First-principles data

Crystal  Space group  Method  K_0 [GPa]
Co₄RhVS₈  R3m, No. 160  PET-OMat-S (machine-learned potential)  100
Pd2Co3In2  C2/m  MACE-MPA-0 (machine-learned potential)  119
BaSrAg₂Sb₂  P-3m1, No. 164  PET-MAD-S 1.6 (machine-learned potential)  42
Zn₂SnSiO₆  R3, No. 146  DFT (PBEsol)  217